First-principles data

r2SCAN+rVV10 on r2SCAN geometries predicts that amorphous Si3N4 with one added Na atom (net charge +1, mean of the cells) (remark: not checked against measurements; a learned potential made the glass; the guest binds to a flaw of the glass in some cells; a lower path may be missing) has a barrier for 10 Å migration out of its deepest site of 3.38 eV.

HSE06 on r2SCAN geometries predicts that an extra In atom in organosilicate glass (SiCOH) with one methyl group to each Si (charge +1, mean over cells) (remark: not checked against measurements; the glass is a bond-switching model) has a barrier for 10 Å migration out of its deepest site of 0.85 eV.